DFT results

Formula & Symmetry & Case & Method & Remark & Result \\
\hline
I-terminated Si(100)-(2×1), one I per dimer atom & - & etch step (*Si)2(*SiI)SiI → the surface without it + SiI2(g) (SiI2 leaving, with its neighbour's I), simulation cell with a 1.18 nm² cross-section parallel to the surface & RPBE//r2SCAN+rVV10 & r2SCAN+rVV10 missed its lab check on barriers; for the first to leave a perfect terrace; includes the strain of a crowded layer; the saddle may be that of another motion & E$_{act}$ 3.07 eV \\
a-Si$_{2}$N$_{2}$O & - & reaction Si-O + CH3OH → Si-OCH3 + H-O of one molecule with one Si-O bond, one typical bond, r = 1.61 Å, θ(Si–O–Si) = 114°, nearest neighbors of attacked Si: 3 O and 1 N, of leaving O: 2 Si & transition-state theory on r2SCAN+rVV10 & not checked against measurements; a learned potential made the glass; the attacked bond doesn't fully break; no tunnelling or back reaction & lg A at 900 °C (prefactor A in s⁻¹, incl. ZPVE contribution) 13.4 \\
unsupported (101) nanosheet comprising 6 cationic layers of t-Hf$_{0.5}$Zr$_{0.5}$O$_{2}$ (P42/nmc) & - & indexed on a 3.6 × 3.6 × 5.2 Å cell, Hf and Zr in alternate planes, with 2 H2O taken up on each face, doped with 2 Gd for Hf and 1 O vacancy per 45 Å² cell, dopants in the second cation layer at the face with the higher vacuum level before doping & PBEsol on r2SCAN+rVV10 geometries & not checked against measurements; includes a lasting rearrangement of the host; includes a move of the O vacancy to the surface & ΔE$_{sol}$ (host + bixbyite Gd$_{2}$O$_{3}$ → doped host + monoclinic HfO$_{2}$) -0.443 eV per Gd \\
ordered Hf$_{0.5}$Zr$_{0.5}$O$_{2}$ & Pc & Sr$_\text{Hf}$-N$_\text{O}$ complex, polar orthorhombic phase, Hf and Zr in alternate (001) planes, charge 0, spin 1/2, on the O site with 2 Hf and 1 Zr at a mean 2.11 Å, about C1 symmetry, nucleus: O with 2 Zr at 2.06 to 2.18 Å and 1 Hf at 2.13 Å, 2.68 Å from the atom with the most spin & hybrid DFT (HSE06) & - & spin-up minus spin-down p occupation in the atom's PAW sphere 0.023 electrons \\